Computed values

CuZnP2O7 [C2], N substituting for O (site 1 of 4), 1 in 28 by r2SCAN+rVV10 (remark: doubtful: it includes the strain energy of another functional's geometry) -> energy of substitution 4.4 eV
Ir$_{3}$Pt [I4/mmm, No. 139], point defect Ni$_{\mathrm{Pt}}$, 1-in-8 replacement by GGA-PBEsol -> energy of substitution -0.1 eV
SrZnF5 [C2/c], La substituting for Sr, 1 in 4 by r2SCAN+D4+SOC (remark: doubtful: it includes the strain energy of another functional's geometry) -> energy of substitution -5.3 eV
Y5Hf3As8 [R-3m], Sb substituting for As (next to 3 Hf and 3 Y), 1 in 16 by TM (remark: doubtful: it includes the strain energy of another functional's geometry) -> energy of substitution 1.1 eV
lithium niobite (LiNbO$_{2}$), point defect Co$_{\mathrm{Li}}$, 1-in-8 replacement by TM (remark: doubtful: it includes the strain energy of another functional's geometry) -> energy of substitution 4.4 eV
NaBa$_{3}$Nb$_{2}$O$_{9}$ [P-3m1, No. 164], point defect F$_{\mathrm{O}}$ (next to 2 Nb), 1-in-18 replacement by HSE (remark: doubtful: a missing or small moment may come from starting with too little spin, or none) -> energy of substitution -4.3 eV
SrAu$_{2}$ZnSn [I-4m2, No. 119], point defect Cu$_{\mathrm{Zn}}$, 1-in-5 replacement by r²SCAN -> energy of substitution 0.5 eV
beta-NaFeO2-type zinc germanium dinitride, point defect B$_{\mathrm{Ge}}$, 1-in-8 replacement by HSE (remark: doubtful: it includes the strain energy of another functional's geometry) -> energy of substitution 1.9 eV
Hf7C3 [R-3m], Y substituting for Hf (site 4 of 4), 1 in 28 by GGA-PBEsol -> energy of substitution 1.0 eV
Cu$_{2}$HgSiSe$_{2}$Te$_{2}$ [C2, No. 5], point defect Cl$_{\mathrm{Se}}$, 1-in-8 replacement by GAM (remark: doubtful) -> energy of substitution -0.4 eV
Co$_{3}$Si [P6$_{3}$/mmc, No. 194], point defect Al$_{\mathrm{Si}}$, 1-in-6 replacement by GGA-PBEsol (remark: doubtful: the cells may be in different spin or electronic states, so their differences needn't come from the stated change) -> energy of substitution 1.1 eV
BaMgCu2 [P63/mmc], Ag substituting for Cu, 1 in 16 by MACE-MPA-0 (machine-learned potential) -> energy of substitution -0.3 eV